1. vacancy-compensated Gd-doped Hf0.5Zr0.5O2 (monoclinic, P21/c) with 12.5% Gd on cation sites and 3.12% vacancies on O sites, lattice-matched to the polar phase's (111) plane under +2% biaxial strain, own minimum-energy orientation, cation disorder from a single Hf14Zr14Gd4O62 SQS: PBEsol (remark: not checked against measurements; the polar phase is strongly distorted) total energy relative to the ferroelectric orthorhombic (Pca2_1) film 6.4 meV per formula unit
2. vacancy-compensated Ba-doped Hf0.5Zr0.5O2 (monoclinic, P21/c) with 3.12% Ba on cation sites and 1.56% vacancies on O sites, lattice-matched to the polar phase's (111) plane under -1% biaxial strain, own minimum-energy orientation, cation disorder from a single Zr16Hf15BaO63 SQS: PBEsol (remark: not checked against measurements; the monoclinic phase is strongly distorted) total energy relative to the ferroelectric orthorhombic (Pca2_1) film 31.4 meV per formula unit
3. antipolar orthorhombic (Pbca) ZrO2 with La on 6.25% of the cation sites and compensating vacancies on 1.56% of the O sites, clamped to the polar phase's (001) plane at -3% biaxial strain, in its own lowest orientation, one quasi-random Zr30La2O63 cell: HSE06 on r²SCAN+rVV10 geometries (remark: not checked against measurements) total energy relative to the ferroelectric orthorhombic (Pca2_1) film -62.6 meV per formula unit
4. Pca2₁ Hf0.5Zr0.5O2 with 6.25% Lu on cation sites, compensated by vacancies on 1.56% of O sites, lattice-matched to the polar phase's (001) plane under +2% biaxial strain, own minimum-energy orientation, cation disorder from a single Hf15Zr15Lu2O63 SQS: r²SCAN (remark: not checked against measurements) total energy relative to the ferroelectric orthorhombic (Pca2_1) film -14.6 meV per formula unit